When Hf4NbSe6Te6W [P1, No. 1] is calculated with hybrid DFT (HSE06), the density of states within about 0.4 eV of the Fermi level is 0.245 states/eV per atom. When Mn8VW3 [P3m1, No. 156] (biaxially strained by +2.4% in the (0001) plane) is calculated with DFT (PBEsol), the density of states within about 0.4 eV of the Fermi level is 1.394 states/eV per atom, the energy relative to the unstrained cell is 21.15 meV/atom and the mean in-plane stress, positive in tension is 11.56 GPa. When AuCoRh6 [P4/mmm, No. 123] is calculated with HISS (remark: not the ground state), the density of states within about 0.4 eV of the Fermi level is 0.739 states/eV per atom, the spin polarisation near the Fermi level is -4.25 % and the largest spin moment on one atom is 2.575 μB. When Fe4Pd3Pt [I4/mmm, No. 139] (spin-restricted) is calculated with DFT (PBEsol), the density of states within about 0.4 eV of the Fermi level is 2.128 states/eV per atom and the energy relative to the ferromagnetic start is 674.1 meV per Fe atom. We ran rVV10 on Al3Pu [Pm-3m, No. 221] and found that its density of states within about 0.4 eV of the Fermi level is 1.099 states/eV per atom and its largest spin moment on one atom is 4.861 μB. When thiospinel nickel cobalt sulfide (biaxially strained by -2% in the (001) plane) is calculated with DFT (r2SCAN), the density of states within about 0.4 eV of the Fermi level is 0.515 states/eV per atom, the energy relative to the unstrained cell is 9.216 meV/atom and the mean in-plane stress, positive in tension is -5.058 GPa. We ran hybrid DFT (HSE06) on NbW3Co8 [P-4m2] and found that its density of states within about 0.4 eV of the Fermi level is 0.490 states/eV per atom, its spin polarisation near the Fermi level is 1.47 % and its largest spin moment on one atom is 2.112 μB. When Al2Ba3O9Ti [P-3m1, No. 164] (lattice parameters set to Sr3TiAl2O9 values) is calculated with optB88-vdW, the density of states within about 0.4 eV of the Fermi level is 0.680 states/eV per atom. When LiMoOP [Pmma, No. 51] is calculated with DFT (r2SCAN), the density of states within about 0.4 eV of the Fermi level is 0.559 states/eV per atom. When Cu3La2PtY2 [Pmm2, No. 25] (ordered, space group Pmm2, 25% unlike pairs) is calculated with hybrid DFT (HSE06), the density of states within about 0.4 eV of the Fermi level is 0.684 states/eV per atom. When BPdPt [Pmn21, No. 31] is calculated with vdW-DF-cx, the density of states within about 0.4 eV of the Fermi level is 0.269 states/eV per atom. When Ca2CuO8PbSi2 [P-3m1, No. 164] is calculated with DFT (PBEsol), the density of states within about 0.4 eV of the Fermi level is 0.182 states/eV per atom, the spin polarisation near the Fermi level is -96.16 % and the largest spin moment on one atom is 0.689 μB. We ran v2-sregTM on CuGa2NiZr8 [P422, No. 89] and found that its density of states within about 0.4 eV of the Fermi level is 1.245 states/eV per atom. When Zr6FeIn5 [Immm] is calculated with hybrid DFT (HSE06), the density of states within about 0.4 eV of the Fermi level is 0.535 states/eV per atom, the spin polarisation near the Fermi level is 15.46 % and the largest spin moment on one atom is 3.065 μB. We ran DFT (PBEsol) on Au6CrIn [P4/mmm, No. 123] (AFM, alternating (100) planes) and found that its density of states within about 0.4 eV of the Fermi level is 0.444 states/eV per atom, its largest spin moment on one atom is 3.603 μB and its energy relative to the ferromagnetic start is 17.73 meV per Cr atom. When Co5MoPt6 [Immm, No. 71] is calculated with DFT (PBEsol), the density of states within about 0.4 eV of the Fermi level is 1.148 states/eV per atom, the spin polarisation near the Fermi level is -52.92 % and the largest spin moment on one atom is 1.851 μB. We ran LDA+U on Cm3CdO4 [R-3m, No. 166] (remark: doubtful) and found that its density of states within about 0.4 eV of the Fermi level is 0.301 states/eV per atom. When NbSe5Te3W3 [P3m1, No. 156] (ε_[0001] = -3%, uniaxial) is calculated with r2SCAN+SOC, the density of states within about 0.4 eV of the Fermi level is 0.240 states/eV per atom. We ran MS2 on Hf3NbO8 [P-4m2, No. 115] (biaxially strained by -2.25% in the (001) plane) (remark: doubtful: the average over energy may be far from the value at the Fermi level itself, and can even change the other way) and found that its density of states within about 0.4 eV of the Fermi level is 0.330 states/eV per atom. When Co2Fe3Mn6Ni [Cc, No. 9] is calculated with HSEsol, the density of states within about 0.4 eV of the Fermi level is 0.819 states/eV per atom. We ran DFT (PBEsol) on BaCaO8Rh2 [C2, No. 5] and found that its density of states within about 0.4 eV of the Fermi level is 0.621 states/eV per atom, its spin polarisation near the Fermi level is 28.95 % and its largest spin moment on one atom is 0.543 μB. When Ba3Ni2O6 [I4/mmm] is calculated with DFT (LDA), the density of states within about 0.4 eV of the Fermi level is 0.743 states/eV per atom, the spin polarisation near the Fermi level is -5.50 % and the largest spin moment on one atom is 0.465 μB. We ran DFT (PBEsol) on Ag2Ge3HgYb3 [Imm2, No. 44] (remark: doubtful: the average over energy may be far from the value at the Fermi level itself, and can even change the other way) and found that its density of states within about 0.4 eV of the Fermi level is 4.389 states/eV per atom. We ran r2SCAN+rVV10 on C18H10Cl2Sb2O4 [P21/c] and found that its density of states within about 0.4 eV of the Fermi level is 0.056 states/eV per atom. We ran rev-vdW-DF2 on Nb3SeTe7W [R3m, No. 160] and found that its density of states within about 0.4 eV of the Fermi level is 0.638 states/eV per atom. We ran WC on B3Co6GeHf3Si2 [Fmm2, No. 42] (biaxially strained by -0.75% in the (001) plane) and found that its density of states within about 0.4 eV of the Fermi level is 0.524 states/eV per atom. When In4SSe [R-3m, No. 166] is calculated with DFT (PBEsol), the density of states within about 0.4 eV of the Fermi level is 0.354 states/eV per atom. We ran SCAN on NbW4CrN6 [P-6m2] (no spin) and found that its density of states within about 0.4 eV of the Fermi level is 0.597 states/eV per atom. We ran DFT (r2SCAN) on Ge5Te7 [C2/m, No. 12] (lattice parameters set to Ge5Se7 values) (remark: doubtful) and found that its density of states within about 0.4 eV of the Fermi level is 0.426 states/eV per atom. We ran DFT (r2SCAN) on CoIr2Ni3Pd2Si4 [Amm2, No. 38] and found that its density of states within about 0.4 eV of the Fermi level is 0.503 states/eV per atom and its energy relative to the Fmm2 order is 3.982 meV/atom. We ran DFT (PBEsol) on AuCuLi8 [I41/a, No. 88] (biaxially strained by +0.5% in the (001) plane) and found that its density of states within about 0.4 eV of the Fermi level is 0.371 states/eV per atom, its energy relative to the unstrained cell is 0.098 meV/atom and its mean in-plane stress, positive in tension is 0.164 GPa. We ran DFT (r2SCAN) on B6ScV2 [P6/mmm, No. 191] (ordered, space group P6/mmm, 50% unlike pairs) and found that its density of states within about 0.4 eV of the Fermi level is 0.301 states/eV per atom.